Calculated properties

ordered AlP₀.₄As₀.₆ (R3m) by MACE-MPA-0+D3(BJ) (machine-learned potential) → elastic stiffness constant C44 33.16 GPa, VRH Poisson's ratio 0.323, HV (empirical estimate) 5.641 GPa, vL (polycrystal) 6.651 km/s, polycrystalline shear wave velocity 3.400 km/s, Debye characteristic temperature from elastic data 406.8 K
BiSb₅Te₅Se (P3m1) by PBE+D3(BJ) → ρ_calc 6.910 g/cc, average nearest-neighbor distance 3.012 Å, a-axis length 4.283 Å, c 23.21 Å, average distance from Bi to its 3 nearest neighbors 2.980 Å, average distance from Sb to its 3 nearest neighbors 2.998 Å
Li₂Sc₂TeSe₃ (R3m) by PET-OMat-S+D3(BJ) (machine-learned potential) → E_f -1.22 eV atom⁻¹
GeSi₅ (Imm2), (100) slab, 7.8 Å film, hydrogen-capped by HSEsol → theoretical minimum direct band gap 1.840 eV
magnesium metagermanate (MgGeO₃) (C2/m), (100) slab, 18.5 Å film by r2SCAN → E_vac − E_VBM 8.30 eV
calcium gallium arsenide CaGa₂As₂ (R-3m), (11-20) slab, 4.0 Å film by HSE06 → theoretical energy band gap 1.67 eV
intermetallic Ta₂Mo (Fmmm), (001) slab, 13.6 Å film by PBE → surface energy 2.50 J m⁻²
ordered Ta₀.₅Nb₀.₅W₆ (Cmmm) by PBE → average volume per atom 16.4 Å³/atom